Computed values

gas-phase reaction SiCl3(CH2CH2CH3) + Si(NH2)4 → SiCl2(NH2)(CH2CH2CH3) + SiCl(NH2)3, second reactant: a molecular model of an amino group; surface modeled: silicon nitride
functional: ωB97X-D3(BJ)
Si-N distance (new bond in the first product): 1.70 Å
Si-N Mayer bond order (new bond in the first product): 1.28
Hirshfeld charge on the Si in the first product: 0.40 e
Si-Cl distance (new bond in the second product): 2.07 Å
Si-Cl Mayer bond order (new bond in the second product): 1.10
Hirshfeld charge on the Si in the second product: 0.44 e

second transition state in the aqueous cleavage of the Si-N bond of Si(NH2)2F-NHSiH3 (a cluster model of silicon nitride) by water (helped by H2PO4⁻), 3 further explicit waters, etchant at 1 mol/L, associative path; at this point: H transfer
functional: B3LYP-D4/C-PCM
Si-N distance (bond to the leaving group): 1.724 Å
magnitude of the imaginary frequency: 717 cm-1